Task: estimate the BEEF-vdW result for S substituting for P (3-fold site) in CsCdInP2 in C2/m (1 in 12).
Answer: calculated largest gap near E_F 0.555 eV and calculated HOMO-LUMO energy gap ΔE_HL 0.000 eV

Task: estimate the TPSS result for ordered AlP0.5As0.5 in R3m, rhombohedral.
Answer: calculated largest gap near E_F 1.339 eV and calculated HOMO-LUMO energy gap ΔE_HL 1.339 eV

Q: What does HSE06 give for Pb4Cd3SnSe8 in Pm, monoclinic?
A: The calculated largest gap near E_F is 0.743 eV and the calculated HOMO-LUMO energy gap ΔE_HL is 0.743 eV.

Experiment gives undoped InPO4 (orthorhombic, Cmcm) a band gap of 4.5 eV.
Task: estimate the PBEsol+D3 result for a Sn-for-In substitution in InPO4 (indium phosphate) in I41/amd, tetragonal (substituted fraction x = 1/6).
Answer: calculated largest gap near E_F 1.615 eV and calculated HOMO-LUMO energy gap ΔE_HL 0.000 eV

When Ga0.25Al0.75As (alloy, F-43m) is measured, the band gap is 2.0 eV (300 K, indirect, Schottky barrier photoresponse).
Q: What does LDA give for ordered Ga0.25Al0.75As in P3m1, trigonal?
A: The calculated largest gap near E_F is 0.996 eV and the calculated HOMO-LUMO energy gap ΔE_HL is 0.996 eV.

Q: What does HSE06 give for a Be-for-Ni substitution in BaNiO3 (barium nickelate) in P63mc, hexagonal (substituted fraction x = 1/6)?
A: The calculated largest gap near E_F is 1.433 eV, the calculated HOMO-LUMO energy gap ΔE_HL is 1.278 eV, the total magnetic moment per cell is 2 μB and the largest local magnetic moment (spin contribution) is 0.699 μB.

Q: What does HSE06 give for a Ga-for-In substitution (site 2 of 2) in KInCl3 in R-3, rhombohedral (substituted fraction x = 1/8)?
A: The calculated largest gap near E_F is 3.200 eV and the calculated HOMO-LUMO energy gap ΔE_HL is 3.200 eV.

Task: estimate the HSE06 result for a neutral Mg vacancy (next to 1 Se and 3 Te) in Mg2Zn3Se4Te in R3m (40-atom cell) (remark: doubtful).
Answer: calculated largest gap near E_F 1.589 eV